Compound, System, Functional, Remark, Result
clean (110) facet of In₀.₅Ga₀.₅As, "etch step Cl2(g) → Cl (on 1 As) + Cl (on 1 Ga) (Cl2 breaking its Cl-Cl bond), 1.46 nm² surface cell", transition-state theory on RPBE//r²SCAN+rVV10, not checked against measurements; the alloy is an ordered stand-in, "log10 of the rate constant of crossing the barrier in s⁻¹ (from the start of the path, 25 °C) 10.3; log10 of the rate constant of crossing the barrier in s⁻¹ (from the start of the path, 250 °C) 11.2; log10 of the rate constant of crossing the barrier in s⁻¹ (from the start of the path, 600 °C) 11.7"
F-terminated α-quartz SiO₂(0001) (9.7 F/nm²), "etch step (*O)SiF3 + HF(g) + NH3(g) → *OH + NH3(g) + SiF4(g) (HF breaking the last Si-O back bond, with NH3 as the proton's relay; once the site has reacted with 1 HF), 1.44 nm² surface cell", transition-state theory on HSE06-D3(BJ)//r²SCAN+rVV10 with a ωB97M-V cluster correction, r2SCAN+rVV10 missed its lab check on barriers; a barrierless path may exist; the products lie above the transition state, "log10 of the rate constant of crossing the barrier in s⁻¹ (from an intermediate, 25 °C) 1.1; log10 of the rate constant of crossing the barrier in s⁻¹ (from an intermediate, 250 °C) 6.0; log10 of the rate constant of crossing the barrier in s⁻¹ (from an intermediate, 600 °C) 8.6"
"NH₂/NH-terminated β-Si₃N₄(0001) (6.0 NH₂/nm², 6.0 NH/nm²)", "etch step (*N)2(*NH)GeF + HF(g) + H2O(g) → (*N)2GeF2···*NH2 + H2O(g) (HF adding across the Ge-N back bond (to *NH), with H2O as the proton's relay; Ge in place of the reacting Si atom), 1.50 nm² surface cell", transition-state theory on r²SCAN+rVV10, this method missed its lab check on barriers; a proton is already shared or passed in the adsorbed state, "log10 of the rate constant of crossing the barrier in s⁻¹ (from the adsorbed state, 25 °C) -5.0; log10 of the rate constant of crossing the barrier in s⁻¹ (from the adsorbed state, 250 °C) 2.2; log10 of the rate constant of crossing the barrier in s⁻¹ (from the adsorbed state, 600 °C) 6.1"
(2×1)-reconstructed Ge(100) surface with one OH/H pair on every dimer and all OH on the same side of the row, "etch step (*Ge)2(*GeH)Ge(OH) + HF(g) + H2O(g) → (*Ge)(*GeH)GeF(OH) + *GeH + H2O(g) (HF breaking the Ge-Ge back bond, with H2O as the proton's relay), at the Ge (initially O 1.80 Å, Ge 2.44/2.45/2.52 Å) where the 2.44 Å bond breaks, 1.28 nm² cell area", transition-state theory on RPBE//r²SCAN+rVV10, r2SCAN+rVV10 missed its lab check on barriers; a higher saddle may lie on the way, "log10 of the rate constant of crossing the barrier in s⁻¹ (from the adsorbed state, 25 °C) -21.7; log10 of the rate constant of crossing the barrier in s⁻¹ (from the adsorbed state, 250 °C) -6.9; log10 of the rate constant of crossing the barrier in s⁻¹ (from the adsorbed state, 600 °C) 1.0"